Compound  Case  Functional  Remark  Stable charge with the Fermi level at the VBM of amorphous Si3N4 [e]  Stable charge with the Fermi level at the CBM of amorphous Si3N4 [e]
extra O atom at an interstitial site near the SiO2/Si3N4 interface  depth of 1.4 Å in amorphous Si3N4 from interface 2, 2 Si neighbor(s) in charge state +2, 2 Si neighbor(s) in charge state -2  HISS  one site in one model; shallow levels aren't counted; includes a wider rearrangement of the stack; the defect moves or rebonds away from this site; its depth differs with its charge  2  -2